Computed values

With HSE06, we obtain for Mn2F3 in F-43m a volume per atom of 20.5 Å³/atom. Calculations on SnFe₂CdAg₄O₈ in P1 with r2SCAN yield a volume per atom of 13.6 Å³/atom.